First-principles data

An O atom (neighbours Ga at 1.84 Å (which has 4 O), Ga at 1.85 Å (4 O), Zn at 1.98 Å (4 O)) in amorphous Ga-Zn oxide (Ga:Zn = 1:1) (defect-free, quenched sample 1, 1 eV broadening, energy scale calibrated to ZnO's measured peak) was studied in r²SCAN with a full core hole (remark: not checked against measurements; a learned potential made the glass), where its peak cross-section of the O K-edge absorption (1st of 3 peaks) equals 1.24 Mb, its peak cross-section of the O K-edge absorption (2nd of 3 peaks) equals 0.90 Mb and its peak cross-section of the O K-edge absorption (3rd of 3 peaks) equals 0.45 Mb. An O atom (neighbours Ga at 1.87 Å (which has 4 O), Ga at 1.89 Å (4 O), Ga at 1.93 Å (4 O); 1.67 Å from the defect) at an O vacancy (charge +2; the missing O was bonded to 1 In and 2 Ga; nearest metals Ga at 2.0 Å, Ga at 2.1 Å, In at 2.2 Å, Ga at 3.3 Å and Ga at 3.5 Å) in amorphous In-Ga oxide (In:Ga = 1:2) (1 eV broadening, energy scale calibrated to ZnO's measured peak) was studied in r²SCAN with a full core hole (remark: not checked against measurements; a learned potential made the glass), where its peak cross-section of the O K-edge absorption (1st of 2 peaks) equals 1.48 Mb and its peak cross-section of the O K-edge absorption (2nd of 2 peaks) equals 1.11 Mb.